Computed values

PBEsol gives Ba3Fe2PbO9 (P-3m1) (remark: not the ground state) a magnetic moment of 0.49 Bohr magnetons per atom. rVV10 gives MoTiS3Te (P3m1, No. 156) (at 4 GPa) a magnetic moment of 0.10 Bohr magnetons per atom. PBEsol predicts that Heusler InPd2Mn (+1.5% biaxial strain in the (001) plane, other dimensions held) has a magnetic moment of 1.05 Bohr magnetons per atom. r²SCAN predicts that In2NiSc3 (P4/mmm, No. 123) has a magnetic moment of 0.10 Bohr magnetons per atom. PBEsol gives CuAcF6 (C2/m, No. 12) (at 10 GPa) a magnetic moment of 0.00 Bohr magnetons per atom. PBEsol predicts that SrRuIrO6 (P312) has a magnetic moment of 0.11 Bohr magnetons per atom. r2SCAN-L gives RuLu2LiO6 (P2_1/c, No. 14) (-2.4% uniaxial strain along [010]) a magnetic moment of 0.30 Bohr magnetons per atom. vdW-DF2 predicts that VN2F4 (P-1, No. 2) has a magnetic moment of 0.14 Bohr magnetons per atom.